Calculated properties

La2YScO6 (Pm) was studied in SevenNet-l3i5 (machine-learned potential), where its lowest zone-centre optic mode frequency (negative when imaginary) equals 82.03 cm-1.

LiCdF3 (Pm-3m) was studied in BLYP, where its lowest zone-centre optic mode frequency (negative when imaginary) equals -255.8 cm-1.

HfNbN2 (P-6m2) was studied in PET-OMAD-S (machine-learned potential), where its lowest zone-centre optic mode frequency (negative when imaginary) equals 136.3 cm-1.

Within SevenNet-l3i5 (machine-learned potential), TiTaNbN3 (I4mm) is found to have a lowest zone-centre optic mode frequency (negative when imaginary) of 80.97 cm-1.

Sr6GaAs5 (P63/mcm) was studied in PET-OMAD-S (machine-learned potential), where its lowest zone-centre optic mode frequency (negative when imaginary) equals 41.81 cm-1.

NiAl2 (Fm-3m) (same cell size and shape as RhAl2) was studied in MACE-MPA-0 (machine-learned potential), where its lowest zone-centre optic mode frequency (negative when imaginary) equals 195.3 cm-1.

ordered Zr0.8Ti0.2N (R-3m) was studied in PET-OMat-S (machine-learned potential), where its lowest zone-centre optic mode frequency (negative when imaginary) equals 102.5 cm-1.

CaZnO2 (P3m1) was studied in DFT (PBEsol), where its lowest zone-centre optic mode frequency (negative when imaginary) equals 102.0 cm-1, its average high-frequency dielectric constant equals 4.201 and its static refractive index n(0) averaged over directions equals 2.050.

Mg5S3Se2 (R3m) was studied in PET-MAD-S 1.6 (machine-learned potential), where its lowest zone-centre optic mode frequency (negative when imaginary) equals 40.27 cm-1.

Within PET-OMAD-S (machine-learned potential), MoB2 (P63/mmc) is found to have a lowest zone-centre optic mode frequency (negative when imaginary) of 114.6 cm-1.

Within PET-OMat-S (machine-learned potential), BaMnSbBi (I4/mmm) is found to have a lowest zone-centre optic mode frequency (negative when imaginary) of -58.80 cm-1.

In experiments on HfO2 (phase not stated), the electronic permittivity is 4 (refractive index squared) and the refractive index is 1.95 (infrared). Within DFT (PBE), anatase HfO2 (I41/amd) is found to have a lowest zone-centre optic mode frequency (negative when imaginary) of 114.5 cm-1, an average high-frequency dielectric constant of 4.080, a static refractive index n(0) averaged over directions of 2.020 and an optical birefringence (extraordinary minus ordinary) of -0.022.